DFT results

- orthorhombic EuBaLiO₃ (Cmcm, no. 63): r2SCAN formation energy -2.74 eV per atom
- monoclinic Mo₆AuTe₆ (C2/m, no. 12): r²SCAN+rVV10 formation energy -0.21 eV per atom
- NaCuSnS3 (P21/m): r2SCAN formation energy -0.69 eV per atom
- La4Ir2F (Fd-3m): r2SCAN formation energy -1.41 eV per atom
- tetragonal GaAg₄ (I4/m, no. 87): r2SCAN formation energy 0.01 eV per atom
- Rb2U3HfO12 (R-3m): r2SCAN formation energy -3.19 eV per atom
- rhombohedral Si₃H (R3̄m, no. 166): r²SCAN+rVV10 formation energy 0.04 eV per atom
- Rh2InGa2 (P4/mbm): r2SCAN formation energy -0.52 eV per atom
- monoclinic InCuY₄ (C2/c, no. 15): r2SCAN formation energy -0.24 eV per atom
- monoclinic ordered Ba₂Sb₀.₅P₀.₅ (C2/c, no. 15): r²SCAN+rVV10 formation energy -1.05 eV per atom
- cubic MoSrBa₂O₆ (Fm3̄m, no. 225): r2SCAN formation energy -2.85 eV per atom
- monoclinic PbSr₅O₆ (C2/m, no. 12): r2SCAN formation energy -2.67 eV per atom